r2SCAN gives Sn₂Co₂Y (space group P2₁/m) an elastic constant (C46) of -2.3 GPa.